DFT results

DFT (r2SCAN) run on Cu2Pd5Sn in I4/mmm finished: ΔH_f = -0.24 eV/atom
r2SCAN+rVV10 run on Br6CsSmSr in P-31c finished: ΔH_f = -2.20 eV/atom
r2SCAN+U run on Cu3MnO16P4 in Pm finished: ΔH_f = -1.79 eV/atom
DFT (r2SCAN) run on Pd2SiTb in Pnma finished: ΔH_f = -1.02 eV/atom
r2SCAN+rVV10 run on PS2F in Pnna finished: ΔH_f = -0.90 eV/atom
DFT (r2SCAN) run on PaGe3 in Pm-3m finished: ΔH_f = -0.41 eV/atom
DFT (r2SCAN) run on V3Zn3Al in P63/m finished: ΔH_f = -0.11 eV/atom
DFT (r2SCAN) run on Er4InRh in F-43m finished: ΔH_f = -0.66 eV/atom
r2SCAN+rVV10 run on BiInSeS2 in P21/m finished: ΔH_f = -0.57 eV/atom
DFT (r2SCAN) run on Ag9InZn2 in P4/mmm finished: ΔH_f = -0.02 eV/atom
r2SCAN+rVV10 run on Cl5NaNpRb in C2/c finished: ΔH_f = -2.30 eV/atom
DFT (r2SCAN) run on Cr6RuSi in Pm-3 finished: ΔH_f = 0.04 eV/atom
r2SCAN+U run on Ag2CrF8Ga in Cmmm finished: ΔH_f = -2.34 eV/atom
DFT (r2SCAN) run on BaGa2SrZn2 in P-3m1 finished: ΔH_f = -0.39 eV/atom
DFT (r2SCAN) run on Ge2SnY5 in I4/mcm finished: ΔH_f = -0.88 eV/atom
DFT (r2SCAN) run on Tc3Pd in P63/mmc finished: ΔH_f = -0.09 eV/atom
DFT (r2SCAN) run on La3PtGe in Pnma finished: ΔH_f = -0.93 eV/atom
r2SCAN+rVV10 run on BaHf4Te8 in R-3m finished: ΔH_f = -1.09 eV/atom
DFT (r2SCAN) run on Pd4PtTi5 in P4/mmm finished: ΔH_f = -0.64 eV/atom
DFT (r2SCAN) run on Cu6Gd in Pnma finished: ΔH_f = -0.13 eV/atom
DFT (r2SCAN) run on AlCo2Zn in P4/mmm finished: ΔH_f = -0.21 eV/atom
r2SCAN+rVV10 run on BiMnSe5Sr2 in Cmc21 finished: ΔH_f = -1.35 eV/atom
r2SCAN+rVV10 run on BrCl4Cs5 in I4/m finished: ΔH_f = -2.24 eV/atom
r2SCAN+rVV10 run on Br7Li2Pu2 in P-1 finished: ΔH_f = -1.72 eV/atom
DFT (r2SCAN) run on Co2N in Pbcn finished: ΔH_f = 0.20 eV/atom
DFT (r2SCAN) run on AlIn2La9 in P4/mmm finished: ΔH_f = -0.33 eV/atom
DFT (r2SCAN) run on Ho3Ru4Si12 in Cmce finished: ΔH_f = -0.67 eV/atom
DFT (r2SCAN) run on GaIn6Mg2 in C2/m finished: ΔH_f = -0.04 eV/atom
DFT (r2SCAN) run on Li2O4SrZr in I-42m finished: ΔH_f = -2.91 eV/atom
DFT (r2SCAN) run on Pd4Pt4Sn in I4/mmm finished: ΔH_f = -0.24 eV/atom
DFT (r2SCAN) run on YNi2Sn2 in C2/m finished: ΔH_f = -0.47 eV/atom
DFT (r2SCAN) run on Ba3O9Tc2 in R-3m finished: ΔH_f = -2.38 eV/atom